Simulation summary

| Crystal | Symmetry | System | Functional | Remark | Result |
|---|---|---|---|---|---|
| RbBeSb (rubidium beryllium antimonide) | P-6m2, hexagonal | on the lattice of KBeSb | hybrid DFT (HSE06) | - | theoretical minimum vertical band gap 2.001 eV |
| AsN6Sb | R3, rhombohedral | +1.5% uniaxial strain along [11-20], other dimensions held | DFT (r2SCAN) | - | theoretical minimum vertical band gap 1.205 eV |
| SeTe2Zn3 | P-4m2, tetragonal | - | DFT (r2SCAN) | without LO-TO splitting | highest phonon wavenumber at q = 0 (without LO–TO splitting) 218 cm^-1 |
| PdCu2 | Fd-3m | - | optPBE-vdW | - | theoretical bandgap 0.0 eV |
| intermetallic In4Bi | P-3m1, trigonal | -0.8% uniaxial strain along [1-100] | DFT-PBEsol | - | volume per atom 27 Å^3/atom |
| OSSb2Te | C2/m, monoclinic | - | HSE06+D3(BJ) | - | theoretical bandgap 0.6 eV |
| CdMg2SeTe3Zn | Pmm2, orthorhombic | - | DFT (r2SCAN) | - | D_calc 4.622 g/cm^3; mean distance to the closest neighbouring atom 2.651 Å; a-axis length 4.422 Å; b-axis length 8.981 Å; c-axis lattice parameter 6.224 Å; Te–neighbour distance averaged over the 4 closest atoms 2.772 Å |
| InGaAlBP4 | I-4 | - | PET-OMAD-S (machine-learned potential) | - | volume per atom 19 Å^3/atom |
| Ti5NbAl2C4 (titanium niobium aluminum carbide) | P3m1, trigonal | - | HSE12s | - | N(E) within ~0.4 eV of EF 0.257 states/eV per atom |
| intermetallic La2Ir2Ni | Immm, orthorhombic | +3% biaxial strain in the (001) plane | DFT (r2SCAN) | - | volume per atom 22 Å^3/atom |
| intermetallic Pt2CuAl | I4/mmm, tetragonal | - | hybrid DFT (HSE06) | - | formation energy per atom -0.9 eV/atom |
| intermetallic NiAl2 | Immm, orthorhombic | - | r2SCAN+rVV10 | - | formation energy per atom -0.4 eV/atom |
| intermetallic TiNbMo3 | R3m, rhombohedral | - | DFT-PBEsol | - | formation energy per atom -0.1 eV/atom |
| Cl4I2Rb2Se | I4/mmm, tetragonal | - | DFT-PBEsol | - | orientationally averaged electronic relative permittivity εr,∞ 5.149; long-wavelength refractive index n∞ averaged over polarisation directions 2.269 |
| PbCdSSe | P63mc | on the lattice of HgCdSSe | DFT (LDA) | - | theoretical minimum vertical band gap 1.125 eV |
| intermetallic Co2WAl | P4/mmm, tetragonal | - | MS-PBEl | - | volume per atom 12 Å^3/atom |
| CdHg2Zn2Se5 (cadmium mercury zinc selenide) | I-4m2, tetragonal | +2% biaxial strain in the (001) plane, other dimensions held | r2SCAN+SOC | - | energy relative to the unstrained structure 7.463 meV per atom; mean in-plane stress σ∥ (positive = tensile) 2.170 GPa |
| intermetallic RhCu2 | P-62m, hexagonal | - | r2SCAN+rVV10 | - | volume per atom 13 Å^3/atom |
| HgSeTe3Zn3 | R3m, rhombohedral | - | evGW0@r2SCAN | - | theoretical minimum vertical band gap 0.817 eV |
| BaTiNb2O8 (barium titanium niobium oxide) | P-3m1, trigonal | - | hybrid DFT (HSE06) | - | volume per atom 17 Å^3/atom |
| Sc6AlGaSi4 (scandium aluminum gallium silicide) | C2/m, monoclinic | +1.6% biaxial strain in the (001) plane, other dimensions held | DFT-PBEsol | without LO-TO splitting | highest phonon wavenumber at q = 0 (without LO–TO splitting) 381 cm^-1 |
| Al6AsP2Sb3 | P3m1, trigonal | - | optB88-vdW | doubtful: the gap is so narrow that the bands may be inverted | directionally averaged hole effective mass (harmonic mean) 0.266 m_0 |
| WZr2TiN2 (tungsten zirconium titanium nitride) | Amm2, orthorhombic | - | hybrid DFT (HSE06) | - | N(E) within ~0.2 eV of EF 0.432 states/eV per atom |
| intermetallic TaWMo2 | C2/m, monoclinic | - | EAM (force field) | - | lowest ω_opt(Γ) (< 0 if imaginary) 108.3 cm^-1 |
| CdHgSSe3Zn2 | Cm, monoclinic | -1.5% biaxial strain in the (001) plane | PET-OMat-S (machine-learned potential) | - | volume per atom 25 Å^3/atom |
| ScZrSnN (scandium zirconium tin nitride) | P-3m1, trigonal | on the lattice of ScTiSnN | hybrid DFT (HSE06) | - | theoretical bandgap 0.0 eV |
| KInO2 (potassium indium oxide) | R-3m, rhombohedral | on the lattice of KLuO2 | DFT (r2SCAN) | - | lowest ω_opt(Γ) (< 0 if imaginary) 103.7 cm^-1; orientationally averaged electronic relative permittivity εr,∞ 3.653; long-wavelength refractive index n∞ averaged over polarisation directions 1.911; birefringence (ne − no) -0.193 |
| intermetallic Ti2AlSn | I-4m2, tetragonal | - | DFT (LDA) | - | volume per atom 17 Å^3/atom |
| intermetallic TaCo2 | Cmmm, orthorhombic | - | AM05 | - | N(E) within ~0.2 eV of EF 0.553 states/eV per atom |
| intermetallic Ti2RhPtGa2 | P-6m2, hexagonal | - | DFT (LDA) | - | formation energy per atom -0.8 eV/atom |
| VZn5 | Cmmm | - | DFT-PBEsol | - | bulk modulus K 118 GPa |
| intermetallic LaMgNi2Ga2 | P-3m1, trigonal | at 9 GPa | HSEsol | - | lowest ω_opt(Γ) (< 0 if imaginary) 114.0 cm^-1 |